Simulation summary

At the r2SCAN meta-GGA level, Ba4Nb3O10 (space group I4/mmm) shows a Drude plasma frequency of 3.42 eV, an RMS Fermi velocity of 5.05 ×10⁵ m/s, a ρλ of 22.6 ×10⁻¹⁶ Ω m², a lowest plasma frequency ω_p of 1.50 eV, a maximum plasma energy ħω_p of 4.05 eV and a ρλ along the most favorable axis of 17.1 ×10⁻¹⁶ Ω m².